First-principles data

At the GGA-PBEsol level, ordered Ta$_{0.5}$Nb$_{0.5}$Co$_{3}$ (#123) shows a density of states N(E) averaged over approximately E$_{F}$ ± 0.2 eV of 0.988 states/eV per atom.

According to GGA-PBE, Zr$_{2}$CrB$_{2}$ (#127) (+1% (001) biaxial strain) (remark: not the ground state) has a density of states N(E) averaged over approximately E$_{F}$ ± 0.2 eV of 0.717 states/eV per atom, a spin polarization near the Fermi level of -47.88 %, a maximum atom-resolved spin moment of 1.034 Bohr magnetons, an E$_{strained}$ − E$_{unstrained}$ of 2.915 meV atom⁻¹ and a mean in-plane stress (negative in compression) of 3.504 GPa.